Simulation summary

| Crystal | Symmetry | Theory | avg. Im ε_inter for λ from 800 to 2500 nm |
|---|---|---|---|
| HfZr2NiRu2Al3 | Amm2 | DFT-r2SCAN | 40 |
| tetragonal Li2Ag2Au2InAl | P-4m2 | DFT-r2SCAN | 28 |
| monoclinic BaPd3Ag9 | C2/m | DFT-r2SCAN | 33 |
| Sc3Hf3TaN8 | R-3m | DFT-r2SCAN | 2.5 |